Computed values

hydroxylated anatase TiO2(001), with 4.7 terminal OH per nm², surface Ti atom (bonded to 5 O, and to O of the adsorbate; 1.5 Å below the adsorbate-free surface's top heavy atom) beside the adsorbed product of the step O-TiBr3* + H2O → O-TiBr2(OH)* + HBr (earlier: TiBr4 binds at O-H and loses Br as HBr), coverage 0.78 per nm² by r²SCAN on r²SCAN+rVV10 geometries (remark: the real surface's full reconstruction is left out; the product may have lower forms; less sure, as electrons probably drifted into a level that the hole pulls down) → Q$_{Bader}$ of Ti (final state, incl. core-hole charge) 2.13 e
one excess Ti atom in hydrogenated a-SiCN at 39 at.% H, defect charge +1, ensemble average over cells by DFT (r2SCAN) (remark: the glass is a bond-switching model) → Bader charge on the titanium (Ti) atom before migration 1.75 e, net magnetic moment (spin) before the hop 1 μB, distance between Ti and the closest neighboring atom in the initial configuration for migration 1.85 Å, strain energy of the glass in the initial state of migration 5.80 eV